Within r²SCAN, palladium diffusion by exchange with a vacancy in Ni2Si [Pnma] (substitutional on the Ni site, paired with a Ni vacancy, b < a < c setting) is found to have a QTAIM charge of Pd in the ground-state configuration of -0.55 e, a Pd magnetic moment in the lowest-energy configuration of 0 Bohr magnetons, a relaxation volume in the lowest-energy state of 1.8 Å3, a closest Pd-Si contact in the lowest-energy structure of 2.38 Å and a closest Pd-Ni contact in the lowest-energy structure of 2.62 Å.

Brittle cleavage along a (111) sheet of Pd solutes occupying Ir lattice sites in Ir [Fm-3m] (3.91 Pd atoms/nm² (1 per 4 primitive surface cells), charge-neutral supercell, cleaved between atomic layers 2.22 Å apart, Pd on the relaxed cleavage surface) was studied in r²SCAN, where its Bader charge on Pd equals 0.03 e, its shortest palladium-iridium distance equals 2.723 Å and its signed perpendicular distance Δz of Pd above the outermost atom of the host equals 0.16 Å.

Within r²SCAN, palladium diffusion by exchange with a vacancy in Ti2CN [I4_1/amd] (ordered compound, not a random alloy, X_Ti–V_Ti pair (X = migrating atom)) is found to have a QB(Pd, TS) from Bader charge analysis of 0.32 e, a transition-state palladium magnetic moment of 0 Bohr magnetons, a transition-state relaxation volume of 7.8 Å3, a shortest Pd–C separation in the transition-state geometry of 2.05 Å, a shortest Pd–N separation in the transition-state geometry of 2.14 Å and a shortest Pd–Ti separation in the transition-state geometry of 2.48 Å.

A surface Pd atom (bonded to H and 9 Pd; level with the adsorbate-free surface's top heavy atom; one of 3 alike) beside the adsorbed product of the step SiH4 → SiH3* + H* on bare Pd(111) surface (coverage 0.95 × 10¹⁴ cm⁻²) was studied in r2SCAN on r2SCAN+rVV10 geometries (remark: the product may have lower forms), where its net Bader charge of the palladium atom in the ground state equals 0.01 e, its Pd Bader charge (core-hole state, incl. hole charge) equals 0.20 e and its range of initial-state Pd 3d5/2 core-level shifts among like atoms (max − min) equals 0.09 eV.

Palladium interstitial migration in ZrSi2 [Cmcm] (c < a < b setting) was studied in r²SCAN, where its QTAIM charge of Pd in the ground-state configuration equals -1.75 e, its Pd magnetic moment in the lowest-energy configuration equals 0 Bohr magnetons, its relaxation volume in the lowest-energy state equals 17.6 Å3, its closest Pd-Si contact in the lowest-energy structure equals 2.33 Å and its closest Pd-Zr contact in the lowest-energy structure equals 2.96 Å.

Within r²SCAN, Pd migration by the vacancy mechanism in HfN [Fm-3m] (on N's site, paired with a vacancy of N) is found to have a QB(Pd, TS) from Bader charge analysis of -1.46 e, a transition-state palladium magnetic moment of 0 Bohr magnetons, a transition-state relaxation volume of 21.8 Å3, a shortest Pd–N separation in the transition-state geometry of 2.11 Å and a shortest Pd–Hf separation in the transition-state geometry of 2.45 Å.

Within r²SCAN, brittle cleavage along a (100) sheet of Pd solutes occupying Cu lattice sites in Cu [Fm-3m] (3.92 Pd atoms/nm² (1 per 4 primitive surface cells), charge-neutral supercell, cleaved between atomic layers 1.79 Å apart, Pd on the relaxed cleavage surface) is found to have a Bader charge on Pd of -0.36 e, a shortest palladium-copper distance of 2.53 Å and a signed perpendicular distance Δz of Pd above the outermost atom of the host of 0.13 Å.

Palladium interstitial migration in TaN [P-62m] was studied in r²SCAN, where its QB(Pd, TS) from Bader charge analysis equals -0.43 e, its transition-state palladium magnetic moment equals 0 Bohr magnetons, its transition-state relaxation volume equals 20.6 Å3, its shortest Pd–N separation in the transition-state geometry equals 1.96 Å and its shortest Pd–Ta separation in the transition-state geometry equals 2.18 Å.

Within r²SCAN, Pd migration by the vacancy mechanism in Ni3Si [Pm-3m] (on Ni's site, paired with a vacancy of Ni) is found to have a QB(Pd, TS) from Bader charge analysis of -0.54 e, a transition-state palladium magnetic moment of 0.03 Bohr magnetons, a transition-state relaxation volume of 4.3 Å3, a shortest Pd–Ni separation in the transition-state geometry of 2.49 Å and a shortest Pd–Si separation in the transition-state geometry of 2.51 Å.

Pd migration by the interstitial mechanism in Mo2C [Pbcn] (axes a < c < b) was studied in r²SCAN, where its QB(Pd, TS) from Bader charge analysis equals -0.41 e, its transition-state palladium magnetic moment equals 0 Bohr magnetons, its transition-state relaxation volume equals 16.3 Å3, its shortest Pd–C separation in the transition-state geometry equals 2.33 Å and its shortest Pd–Mo separation in the transition-state geometry equals 2.35 Å.

an extra Pd atom in amorphous Ti47N33O20 (relaxed from the largest voids, mean over sites) was studied in r²SCAN (remark: a learned potential made the glass), where its Bader charge of Pd at rest equals -0.57 e, its V_Bader(Pd) at the energy minimum equals 19.9 Å3, its local magnetic moment of Pd in the relaxed position equals 0 Bohr magnetons and its shortest interatomic distance from Pd after relaxation equals 2.26 Å.

amorphous Ta40W35Si25 with one W atom replaced by Pd (avg. over sites) was studied in r²SCAN (remark: a learned potential made the glass), where its Bader charge of Pd equals -1.05 e, its V_Bader(Pd) equals 17.6 Å3, its magnetic moment of Pd equals 0 Bohr magnetons and its dNN of Pd equals 2.41 Å.

Palladium diffusion by exchange with a vacancy in Mo3Si [Pm-3n] (substituting for Mo, as a complex with a vacant Mo site) was studied in r²SCAN, where its QB(Pd, TS) from Bader charge analysis equals -0.69 e, its transition-state palladium magnetic moment equals 0 Bohr magnetons, its transition-state relaxation volume equals -1.9 Å3, its shortest Pd–Si separation in the transition-state geometry equals 2.48 Å and its shortest Pd–Mo separation in the transition-state geometry equals 2.59 Å.